The band of the O-H stretch of hydrogen-bonded OH bonded to Si (the higher in wavenumber of 2 such; one mode per cell) at the reacting site before the step O-H* + SiH3(NiPr2) → O-SiH3* + HNiPr2 on amorphous SiO2 slab bearing 4.1 OH per square nanometer of surface (slab model with a cell area of 1.5 nm²) was studied in PBEsol (remark: one small patch, and a learned potential made the glass), where its mean bond length ⟨r⟩ of the stretching bonds equals 0.994 angstrom. Within PBEsol, the band of the symmetric C-H stretch of CH3 bonded to C (3 modes per cell) at the reacting site after the step O-H* + Hf(NEtMe)4 → O-Hf(NEtMe)3* + HNEtMe on (2×1)-reconstructed Si(100) surface with each dimer capped by one OH and one H and all OH on the same side of the row (slab model with a cell area of 1.2 nm²) (remark: the product may have lower forms) is found to have a mean bond length ⟨r⟩ of the stretching bonds of 1.103 angstrom.